Simulation summary

rSCAN gives MoCo in R-3m, rhombohedral (remark: not the ground state) a density of states N(E) averaged over approximately EF ± 0.2 eV of 0.835 states/eV per atom, an avg. Fermi velocity vF of 5.058 10⁵ m/s, a spin polarization around the Fermi energy of -3.96 % and a largest atomic spin magnetic moment of 1.680 μ_B.
PBEsol+SOC gives WTi2S6 in P-31m, trigonal a density of states N(E) averaged over approximately EF ± 0.2 eV of 0.593 states/eV per atom, a largest atomic spin magnetic moment of 0.709 μ_B and a largest single-atom μ_orb (magnitude) of 0.071 μ_B.
r2SCAN-L gives Ta2WMoN4 in P3m1 (at 4 GPa) a density of states N(E) averaged over approximately EF ± 0.2 eV of 0.308 states/eV per atom.
PBEsol+U predicts that GdAuCu4 in F-43m, cubic has a density of states N(E) averaged over approximately EF ± 0.2 eV of 0.511 states/eV per atom and a spin polarization around the Fermi energy of -13.24 %.
r2SCAN gives TaRhAu in I4mm, tetragonal (-2.4% biaxial strain in the (001) plane) a density of states N(E) averaged over approximately EF ± 0.2 eV of 0.527 states/eV per atom, an avg. Fermi velocity vF of 4.128 10⁵ m/s, an E_strain of 22.80 meV per atom and a ⟨σ∥⟩ (tension positive) of -9.262 GPa.
PBEsol predicts that RbKNaAuF6 in F-43m has a density of states N(E) averaged over approximately EF ± 0.2 eV of 0.902 states/eV per atom.
PBEsol predicts that Ag3Cu3Ga2 in Pmmm, orthorhombic (on the lattice of Pd3Cu3Ga2) has a density of states N(E) averaged over approximately EF ± 0.2 eV of 0.273 states/eV per atom.
HISS predicts that Ti4ZnSiC2 in P-6m2, hexagonal has a density of states N(E) averaged over approximately EF ± 0.2 eV of 0.299 states/eV per atom.
r2SCAN predicts that Ti8Pt in I4/mmm, tetragonal (on the lattice of Hf8Pt) has a density of states N(E) averaged over approximately EF ± 0.2 eV of 2.142 states/eV per atom.
PBEsol predicts that VHf2SeS5 in Cm, monoclinic has a density of states N(E) averaged over approximately EF ± 0.2 eV of 0.458 states/eV per atom, a spin polarization around the Fermi energy of 94.26 % and a largest atomic spin magnetic moment of 1.413 μ_B.
HSE12s gives Rh3Zn2Sb in P-3m1, trigonal (-2.4% uniaxial strain along [11-20]) a density of states N(E) averaged over approximately EF ± 0.2 eV of 0.261 states/eV per atom.
r2SCAN predicts that RuCo5Cu2 in Immm, orthorhombic (+3% shear strain between [001] and [100]) has a density of states N(E) averaged over approximately EF ± 0.2 eV of 0.755 states/eV per atom, a spin polarization around the Fermi energy of -52.41 %, a largest atomic spin magnetic moment of 1.971 μ_B, an E_strain of 3.709 meV per atom and a tangential stress of 3.418 GPa.
LDA gives SnCdTeSe in P4/mmm, tetragonal (at 1 GPa) a density of states N(E) averaged over approximately EF ± 0.2 eV of 0.181 states/eV per atom and an avg. Fermi velocity vF of 7.614 10⁵ m/s.
SG4 predicts that AgCu2AsTe4 in I-42m has a density of states N(E) averaged over approximately EF ± 0.2 eV of 0.280 states/eV per atom.
PBEsol gives Ta7Ge in I4/mmm a density of states N(E) averaged over approximately EF ± 0.2 eV of 1.006 states/eV per atom.
r2SCAN+rVV10 gives In3BN3Sb in P3m1, trigonal a density of states N(E) averaged over approximately EF ± 0.2 eV of 0.148 states/eV per atom.
TPSS gives CaRhN in P4_2/mmc, tetragonal a density of states N(E) averaged over approximately EF ± 0.2 eV of 0.476 states/eV per atom.
PBEsol predicts that Ti2V4Pd3 in Fmm2 (+4.5% shear strain between [010] and [001]) has a density of states N(E) averaged over approximately EF ± 0.2 eV of 1.323 states/eV per atom, an E_strain of 7.691 meV per atom and a tangential stress of 3.768 GPa.
PBEsol predicts that YRu2Hg3 in P6/mmm, hexagonal has a density of states N(E) averaged over approximately EF ± 0.2 eV of 0.969 states/eV per atom, a spin polarization around the Fermi energy of -2.95 % and a largest atomic spin magnetic moment of 0.729 μ_B.
LDA+U gives NiF3 (nickel(III) fluoride) in Pm-3m, cubic a density of states N(E) averaged over approximately EF ± 0.2 eV of 0.255 states/eV per atom and an avg. Fermi velocity vF of 3.584 10⁵ m/s.
r2SCAN predicts that La2CuN3 in Immm (+1.2% biaxial strain in the (100) plane) has a density of states N(E) averaged over approximately EF ± 0.2 eV of 0.541 states/eV per atom, a spin polarization around the Fermi energy of -46.60 %, a largest atomic spin magnetic moment of 0.137 μ_B, an E_strain of 4.010 meV per atom and a ⟨σ∥⟩ (tension positive) of 3.380 GPa.
r2SCAN+rVV10 predicts that Ca2In in P-62m, hexagonal (remark: doubtful) has a density of states N(E) averaged over approximately EF ± 0.2 eV of 0.485 states/eV per atom.
N12 gives Cs4PtO4 in C2/m, monoclinic a density of states N(E) averaged over approximately EF ± 0.2 eV of 1.356 states/eV per atom.
r2SCAN predicts that cubic BaFeO3 in Pm-3m, cubic (-1.2% uniaxial strain along [111]) has a density of states N(E) averaged over approximately EF ± 0.2 eV of 0.132 states/eV per atom, a spin polarization around the Fermi energy of 66.02 %, a largest atomic spin magnetic moment of 3.446 μ_B, an E_strain of 1.758 meV per atom and a uniaxial stress (tension positive) of -3.549 GPa.